DFT results

formula  space group  case  functional  a-axis κ_ph within one 100 nm crystallite [W/(m·K)]  lattice thermal conductivity along the b axis within a single 100 nm grain [W/(m·K)]  κ_L along c in a single 100 nm grain [W/(m·K)]
monoclinic ZrVO4F  C2/m  temp. 300 K  r²SCAN  2.8  2.1  2.6